{"formula": "1T-HfS2", "sg": "P-3m1", "case": "Ag on Hf's site", "xc": "HSE06", "distance from the Ag atom to its nearest neighbour, S (charge 0) [Å]": 2.45, "displacement of the Ag atom from the lattice site (charge 0) [Å]": 0.00, "distance from the Ag atom to its nearest neighbour, S (charge -1) [Å]": 2.43, "displacement of the Ag atom from the lattice site (charge -1) [Å]": 0.00, "distance from the Ag atom to its nearest neighbour, S (charge -2) [Å]": 2.56, "displacement of the Ag atom from the lattice site (charge -2) [Å]": 0.00}